Q: What does G0W0 from r²SCAN give for Sc2TiO5 in Cmc21 (start: r²SCAN)?
A: The G0W0-corrected r2SCAN minimum direct band gap is 5.57 eV and the offset of the smallest direct gap above the band gap in G0W0 starting from r2SCAN is 0.04 eV.

Q: What does r2SCAN give for orthorhombic Sc3TiN4 in Cmmm, orthorhombic?
A: The E_form is -2.12 eV per atom.

Q: What does HSE06 give for monoclinic Ca4Nb2O9 in P2_1/c, monoclinic?
A: The calculated Eg (direct) is 5.07 eV, the theoretical density is 4.25 g/cc and the energy above the convex hull of competing phases is -37 meV per atom.

Task: estimate the the study of a defect (r²SCAN, against HSE06's band edges) result for antimony on the silicon site (SbSi) in tetragonal Ag6SiO4(SO4) in I4_1/amd, tetragonal.
Answer: defect formation energy at mid-gap under the most favorable growth conditions 1.62 eV and mid-gap defect formation energy minimised over sites and allowed chemical potentials 1.62 eV

Task: estimate the HSE06+D3 result for HgGa4P4Se in R3m.
Answer: calculated Eg (direct) 1.85 eV, calculated band gap including spin-orbit coupling 1.73 eV, theoretical density 5.38 g/cc and energy above the convex hull of competing phases 25 meV per atom

Task: estimate the the study of doping limits (r²SCAN+rVV10, against HSE06's band edges) result for orthorhombic ErSeBr in Pmmn, orthorhombic.
Answer: CBM energy minus n-type Fermi-level pinning energy -0.46 eV and p-type Fermi level limit above Ev 0.58 eV

Task: estimate the r2SCAN result for hexagonal Zr5CuSb3 in P6_3/mcm, hexagonal.
Answer: degree of elongation of the equilibrium particle shape 1.14, flatness of the equilibrium crystal shape 1, percentage of total facet area from the dominant form in the equilibrium morphology 56 %, surface energy weighted by Wulff facet area fractions 1.34 J m⁻², energy of formation of a 5 nm nanocrystal -0.551 eV per atom and Wulff shape sphericity Ψ 0.93

Task: estimate the r²SCAN+U+rVV10 result for orthorhombic CaMg14FeO16 in Pmmm, orthorhombic.
Answer: volume per atom 9.6 A^3/atom

Q: What does PBEsol give for gamma-Ag5Zn8?
A: The E_form is -0.07 eV per atom.
Experimentally, it has a formation enthalpy of -103 kJ/mol (298 K).

Task: estimate the r²SCAN+rVV10 result for tetragonal RhTaO4 in I4_1md, tetragonal.
Answer: volume per atom 11.2 A^3/atom

Q: What does r2SCAN give for the (2 1 1) face of cubic Co2VGa in Fm-3m, cubic?
A: The work function Φ is 4.22 eV.

Q: What does PBEsol give for monoclinic Hf3NiGe3 in C2/m, monoclinic?
A: The E_form is -0.76 eV per atom.